Simulation summary

Task: estimate the PBEsol ΔSCF on r2SCAN+rVV10 geometries result for a C atom (in C6H14O2Ti; bonded to H, O and 2 C; C-O 1.42 Å, C-C 1.52 Å) of the adsorbed product of the step O-H* + O-Ti(OiPr)3* → (O)2Ti(OiPr)2* + iPrOH (earlier: Ti(OiPr)4 binds at O-H and loses OiPr as iPrOH) on hydroxylated ($\bar{1}$11) face of monoclinic-phase HfO$_2$ bearing 2.3 terminal and 2.3 bridging OH groups per square nanometer (θ = 0.76 nm⁻²) (remark: not checked against measurements; the product may have lower forms).
Answer: core-level C 1s binding-energy shift (relative to C bonded to H, O and 2 C in gaseous Ti(OiPr)4) -0.14 eV

Q: What does HISS + transition-state theory with a kT/h prefactor give for a Si dangling bond (backed by three Si, a centre of the Pb family) near the interface of SiO$_2$/Si$_{0.75}$Ge$_{0.25}$(110) strained to Si (0.7 Å into the Si0.75Ge0.25 from interface 2, total charge 0, reaction: Si-H → H in one of that atom's back bonds) (remark: one path at one site in one model; the same calculation in HSE06 missed its lab check)?
A: The log10 of the zero-point-corrected forward rate per second (at 125 °C) is -14.2 and the log10 of the zero-point-corrected forward rate per second (at 400 °C) is -2.9.